crystal & symmetry & theory & result & measured \\
\hline
cubic TiHfLaKO6 & F-43m & GGA-PBEsol & formation energy -3.2 eV/atom & - \\
trigonal GaB2PAs2 & P3m1 & LDA & volume 15 Å³/atom & - \\
orthorhombic ordered Hf0.25Zr0.75O2 & Cmmm & LDA & computed band gap 3.3 eV & - \\
orthorhombic perovskite TiBaO3 & - & GGA-PBEsol & computed band gap 2.1 eV & TiBaO3 (P4mm): band gap 3.3 eV (n-type) \\
hexagonal GaInSe3 & P63/mmc & r²SCAN & density 5.615 g/cm³; mean distance to the nearest neighbour 2.598 Å; lattice constant a 4.187 Å; lattice constant c 16.42 Å; mean distance from the Se site to its first shell of neighbours 2.678 Å & - \\
hexagonal Ni6BSn2 & P-62m & LDA & volume 12 Å³/atom & - \\
monoclinic NbLiO3 & C2/m & HSE06@PBE & computed band gap 5.5 eV & NbLiO3 (R3c): optical gap 3.81 eV (powder, direct allowed Tauc fit, UV-Visible Tauc plot) \\
tetragonal TiZrBa2O6 & P4/mmm & GGA-PBEsol & volume 14 Å³/atom & - \\